Simulation summary

| formula | symmetry | system | method | remark | result |
|---|---|---|---|---|---|
| Hf2CuGe | - | (010) film, about 8 Å thick (on the ordered crystal's own axes), with Ni for the outermost Cu | HSE06 | - | work function φ 3.80 eV |
| strontium orthogermanate | P2₁/c | In dopant on a Sr site (8-fold site), 1 in every 8 substituted | HSE06 | - | ΔE_sub 5.46 eV |
| Ag2GaBO4 | I-4 | Zn substituting for Ga, 1 in 5 | r²SCAN | - | lattice parameter along the a axis 4.882 angstrom; c 7.551 angstrom; avg. dopant–NN distance (4 neighbors) 1.948 angstrom; volumetric strain based on volume per atom 0.089 % |
| InTaO3 | C2/m | (110) surface, 12.5 Å film | MS1 | doubtful: it includes the strain energy of another functional's geometry | surface energy γ 0.42 J m-2 |
| Mg2Ga2AlVS6Se2 | Cm | - | PBEsol | - | largest local spin magnetic moment μ_spin 1.659 Bohr magnetons; median optical excitation energy 4.551 eV; enthalpy of mixing ΔH_mix from the Cm end members MgGaAlS₃Se and MgGaVS₃Se -0.737 meV per atom |
| CaNi₄Al₈ | C2/m | neutral Al vacancy (14-fold site), supercell size: 26 atoms, reference: pure elements | r2SCAN-L | doubtful: it includes the strain energy of another functional's geometry | defect formation energy 1.77 eV |
| Ti3Nb3Ge4 | C2 | Sb substituting for Ge (site 2 of 3), 1 in 12 | HISS | - | N(E) within ~0.4 eV of EF 0.289 states/eV per atom |
| LiYB₄H₁₆ | P4̄2m | neutral H interstitial, supercell size: 44 atoms, reference: pure elements | rev-vdW-DF2 | - | defect formation energy 2.43 eV |